Simulation summary

Q: What does B2GP-PLYP-D3(BJ)//ωB97X-D3(BJ) give for the gas-phase dissociative electron attachment e⁻ + GeHMe2Cl → GeHMeCl + CH3⁻ (remark: not checked against measurements)?
A: The reaction threshold energy from thermochemistry at 0 K is 3.42 eV.

Task: estimate the CCSD(T)//ωB97X-D3(BJ) result for the gas-phase ion-pair formation e⁻ + MoO2EtCl → Mo(O)EtCl⁺ + O⁻ + e⁻ (remark: not checked against measurements; some of this molecule's thresholds have a large triples correction).
Answer: reaction threshold energy from thermochemistry at 0 K 12.67 eV

Task: estimate the CCSD(T)//ωB97X-D3(BJ) result for F⁻ formation from CF3CH=CF2 by gas-phase DEA with CF2CHCF2 as the neutral co-product (parent molecule: 1,1,3,3,3-pentafluoropropene) (remark: not checked against measurements).
Answer: reaction threshold energy from thermochemistry at 0 K 1.76 eV

Task: estimate the ωB97M-V//ωB97X-D3(BJ) result for the gas-phase dissociative ionization e⁻ + SbH2(NMe2) → SbH2 + NMe2⁺ + 2 e⁻ (remark: not checked against measurements; a ground state's spin is unsure; the ion is taken intact, though it has a lower isomer).
Answer: reaction threshold energy from thermochemistry at 0 K 10.83 eV